Compound & Space group & Theory & Average volume per atom [Å^3/atom] \\
\hline
O6 Ti3 Y1 & No. 206 & r2SCAN+U & 12 \\
Cs2TlMnICl5 & P4/mmm & r2SCAN+rVV10 & 32 \\
Y3Si & Pnma & r²SCAN & 28 \\
C1 Cu1 Nb1 O5 & No. 12 & r2SCAN+rVV10 & 13 \\